Calculated properties

MgO [Fm-3m], Na on Mg's site next to a vacancy of Mg, charge 0, spin 3/2, about Cs symmetry, nucleus: Mg with 6 O at 2.00 to 2.22 Å, 4.7 Å from the atom with the most spin | r2SCAN on HSE06 geometries (remark: the isotropic part lacks core polarization) | isotropic hyperfine constant a(²⁵Mg): 1.47 MHz | b(²⁵Mg) = (A∥ − a)/2: -0.22 MHz